DFT results

| Compound | Space group | System | Theory | Remark | Defect formation energy at mid-gap [eV] |
|---|---|---|---|---|---|
| trigonal CF₂Sc₂ | P-3m1, trigonal | O-on-F substitution (O_{F}), in the growth regime where the defect forms most readily | r2SCAN+rVV10 with HSE06 band edges | further charges may be stable | 1.23 |